| formula | symmetry | functional | calculated DD-RSH-CAM minimum direct gap minus fundamental gap [eV] |
|---|---|---|---|
| rhombohedral Zn2In2O5 | #160 | DD-RSH-CAM with spin-orbit coupling | 0.11 |
| orthorhombic LiInS2 | - | DD-RSH-CAM with spin-orbit coupling | 0.00 |